Computed values

When an F atom (bonded to C; F-C 1.36 Å; one of 2 alike) of intact adsorbed hexafluorobutadiene on clean GaN(10-10) slab (adsorbed at a surface density of 1.01 × 10¹⁴ per cm²) is calculated with PBEsol ΔSCF on r2SCAN+rVV10 geometries (remark: its lab check passed, but had no case like this), the E$_{B}$(F 1s) (adsorbate-free surface E$_{vac}$ = 0, calibrated to one experimental line) is 690.78 eV.

We ran r2SCAN ΔSCF on HSE06 geometries on an added F atom (bonded to 1 Zr at 2.07 Å and 1 Hf at 2.08 Å with an angle of 116°; 0.2 Å into the orthorhombic Hf0.5Zr0.5O2 from the interface) at an O vacancy with added 2 F (charge +1; spin moment 1 μB; at the interface) in a stack of orthorhombic Hf$_{0.5}$Zr$_{0.5}$O$_{2}$(100) slab supported on non-crystalline SiO$_{2}$ (remark: atoms' shifts narrowly missed their lab check; one small model of the interface; the alloy is an ordered stand-in; the mean of any spin-split line) and found that its core-level F 1s binding energy (from the valence band maximum of orthorhombic Hf0.5Zr0.5O2, calibrated to one measured line) is 683.30 eV.

We ran r2SCAN ΔSCF on r2SCAN+rVV10 geometries on an F atom (in F6W; bonded to W, and to Al of the surface; one of 2 alike) of reacted WF6 (turned into F6OW (with O from the slab, on Al)) on AlN(10-10) with one OH on each surface Al atom and one H on each surface N atom (adsorbed at a surface density of 1.08 × 10¹⁴ per cm²) (remark: its lab check passed, but had no case like this; the surface is metastable, as it has a lower form; other products may be lower) and found that its E$_{B}$(F 1s) (adsorbate-free surface E$_{vac}$ = 0, calibrated to one experimental line) is 690.54 eV.

We ran HSE06 ΔSCF on r2SCAN+rVV10 geometries on an F atom (bonded to C) of intact adsorbed CF2 on am-HfO$_{2}$ with a surface OH concentration of 6.7 per nm² (adsorbed at a surface density of 0.84 × 10¹⁴ per cm²) (remark: its lab check passed, but had no case like this; one small patch, and a learned potential made the glass; partly dissociated, with a bond stretched by over 18%; at best metastable, as a reacted form is lower; a bond of the surface opens) and found that its E$_{B}$(F 1s) (adsorbate-free surface E$_{vac}$ = 0, calibrated to one experimental line) is 690.70 eV.

We ran RPBE ΔSCF on r2SCAN+rVV10 geometries on an F atom (bonded to C, and to Ir of the surface) of intact adsorbed CF3 on Ir(111), with a quarter layer of O in fcc hollows (2×2) (coverage 0.98 per nm²) (remark: its lab check passed, but had no case like this; a bond of the surface opens) and found that its binding energy of the F 1s photoemission line (zero at the Fermi level, calibrated using one measured line) is 685.31 eV.

When an added F atom (bonded to 2 Al at 1.78 to 2.00 Å with an angle of 110°; 1.4 Å into the amorphous Al2O3 from the interface) at a regular As-As bond with added F (charge -1; 0.2 Å into the In0.5Ga0.5As from the interface) in a stack of Al2O3 on As-terminated In0.5Ga0.5As(001) is calculated with r2SCAN ΔSCF on HSE06 geometries (remark: atoms' shifts narrowly missed their lab check; one small model of the interface; the alloy is an ordered stand-in; the passivant doesn't stay bonded at the defect), the F 1s BE referenced to the In$_{0.5}$Ga$_{0.5}$As VBM (calibrated to a single experimental peak) is 685.78 eV.

When an added F atom (bonded to 2 Al at 1.76 to 1.98 Å with an angle of 113°; 4.2 Å into the amorphous Al2O3 from the interface) at an O vacancy with added 2 F (charge 0; 5.6 Å into the amorphous Al2O3 from the interface) in a stack of amorphous Al2O3 on amorphous InGaZnO4 is calculated with HSE06 ΔSCF (remark: atoms' shifts narrowly missed their lab check; one small model of the interface), the core-level F 1s binding energy (on a scale that puts the mean O 1s line of the amorphous Al2O3 at 531 eV, calibrated to one measured line of each element) is 685.89 eV.

When an F atom (bonded to Mo; F-Mo 1.84 Å; one of 2 alike) of intact adsorbed MoF6 on hydroxyl-covered anatase TiO$_{2}$(001) with a terminal OH density of 4.7 × 10¹⁴ cm⁻² (adsorbed at a surface density of 0.78 × 10¹⁴ per cm²) is calculated with r2SCAN ΔSCF on r2SCAN+rVV10 geometries (remark: its lab check passed, but had no case like this; the real surface's full reconstruction is left out; at best metastable, as a reacted form is lower; less sure, as electrons probably drifted into a level that the hole pulls down), the E$_{B}$(F 1s) (adsorbate-free surface E$_{vac}$ = 0, calibrated to one experimental line) is 690.47 eV.

We ran PBEsol ΔSCF on r2SCAN+rVV10 geometries on an F atom (bonded to Cl) of intact adsorbed ClF3 on bare m-ZrO$_{2}$(-111) surface (adsorbed at a surface density of 0.75 × 10¹⁴ per cm²) (remark: its lab check passed, but had no case like this; at best metastable, as a reacted form is lower; less sure, as electrons probably drifted into a level that the hole pulls down) and found that its E$_{B}$(F 1s) (adsorbate-free surface E$_{vac}$ = 0, calibrated to one experimental line) is 689.36 eV.

When an F atom (in F3Si; bonded to Si, and to Ga of the surface) of reacted SiF4 (split into F3Si (on Ga and O) and F (on Ga)) on bare β-Ga2O3(010) (coverage 0.73 per nm²) is calculated with HSE06 ΔSCF on r2SCAN+rVV10 geometries (remark: its lab check passed, but had no case like this; the surface is metastable, as it has a lower form; other products may be lower), the E$_{B}$(F 1s) (adsorbate-free surface E$_{vac}$ = 0, calibrated to one experimental line) is 693.86 eV.

We ran PBEsol ΔSCF on r2SCAN+rVV10 geometries on a surface F atom (bonded to Si, and to Ta of the adsorbate; 0.2 Å above the adsorbate-free surface's top heavy atom) beside intact adsorbed Ta(NMe2)5 on Si(100)-(2×1):F with F–Si–Si–F dimers (adsorbed at a surface density of 0.85 × 10¹⁴ per cm²) (remark: its lab check passed, but had no case like this; at best metastable, as a reacted form is lower) and found that its E$_{B}$(F 1s) (adsorbate-free surface E$_{vac}$ = 0, calibrated to one experimental line) is 690.60 eV.

We ran r2SCAN ΔSCF on r2SCAN+rVV10 geometries on an F atom (in F5W; bonded to W) of the adsorbed product of the step WF6 → WF5* + F* on clean TiN(100) slab (adsorbed at a surface density of 0.86 × 10¹⁴ per cm²) (remark: its lab check passed, but had no case like this; the program warned about the relaxation's electronic state; the product may have lower forms) and found that its binding energy of the F 1s photoemission line (zero at the Fermi level, calibrated using one measured line) is 684.01 eV.

We ran PBEsol ΔSCF on HSE06 geometries on an added F atom (bonded to 1 Si at 1.61 Å; 0.7 Å into the amorphous SiO2 from the Si0.75Ge0.25/SiO2 interface at the channel's lower face) at a Si dangling bond (backed by two Ge and one Si) with added F (charge 0; at the Si0.75Ge0.25/SiO2 interface at the channel's lower face) in a stack of HfO$_{2}$ with an interfacial layer of SiO$_{2}$ on Si$_{0.75}$Ge$_{0.25}$(001) strained to match silicon (remark: atoms' shifts narrowly missed their lab check; one small model of the interface; the alloy is an ordered stand-in) and found that its F 1s BE referenced to the Si$_{0.75}$Ge$_{0.25}$ VBM (calibrated to a single experimental peak) is 685.81 eV.

We ran PBEsol ΔSCF on r2SCAN+rVV10 geometries on an F atom (bonded to 3 W of the surface) of reacted MoF6 (split into F5Mo (on O and W) and F (on W)) on W(110), with half a layer of O in threefold hollows (2×1) (coverage 0.88 per nm²) (remark: its lab check passed, but had no case like this; other products may be lower) and found that its binding energy of the F 1s photoemission line (zero at the Fermi level, calibrated using one measured line) is 684.83 eV.

When an F atom (bonded to La of the surface; accepting 3 H bonds from O) of reacted XeF2 (split into Xe (with no bond to the surface) and 2 × F (on La)) on hydroxylated hexagonal La2O3(0001), with 10.0 OH per nm² (coverage 0.83 per nm²) is calculated with HSE06 ΔSCF on r2SCAN+rVV10 geometries (remark: its lab check passed, but had no case like this; one of several forms of this termination; the surface is metastable, as it has a lower form; other products may be lower; a little less sure, as it converged slowly), the E$_{B}$(F 1s) (adsorbate-free surface E$_{vac}$ = 0, calibrated to one experimental line) is 686.42 eV.

When an added F atom (bonded to 1 Zn at 2.16 Å and 2 Hf at 2.25 to 2.50 Å; at the interface) at an O vacancy with added 2 F (charge 0; 0.2 Å into the amorphous HfO2 from the interface) in a stack of amorphous HfO$_{2}$/amorphous InGa$_{3}$Zn$_{2}$O$_{8}$ heterostructure is calculated with HSE06 ΔSCF (remark: atoms' shifts narrowly missed their lab check; one small model of the interface; includes a wider rearrangement of the stack; a lower structure may be missing), the core-level F 1s binding energy (on a scale that puts the mean O 1s line of the amorphous HfO2 at 531 eV, calibrated to one measured line of each element) is 685.25 eV.

When an F atom (in F4Mo; bonded to Mo; F-Mo 1.83 Å; one of 2 alike) of reacted MoF6 (split into F3Mo (on N) and 3 × F (on Si)) on bare β-Si3N4(0001) (coverage 0.67 per nm²) is calculated with r2SCAN ΔSCF on r2SCAN+rVV10 geometries (remark: its lab check passed, but had no case like this; the surface is metastable, as it has a lower form; other products may be lower; less sure, as electrons probably drifted into a level that the hole pulls down), the E$_{B}$(F 1s) (adsorbate-free surface E$_{vac}$ = 0, calibrated to one experimental line) is 691.22 eV.

When an added F atom (bonded to 2 Hf at 2.13 Å and 1 Pt at 2.24 Å; 1.9 Å into the monoclinic HfO2(010) from the electrode's outer plane) at interstitial F (1.9 Å into the monoclinic HfO2(010) from the electrode's outer plane) in a stack of monoclinic-phase HfO$_{2}$(010) between two Pt(111) electrodes is calculated with PBEsol ΔSCF on r2SCAN geometries (remark: atoms' shifts narrowly missed their lab check; one small model of the interface; the oxide's binding energies are probably too high), the F 1s CEBE (zero at E$_{F}$, scale calibrated to one measured line) is 684.78 eV.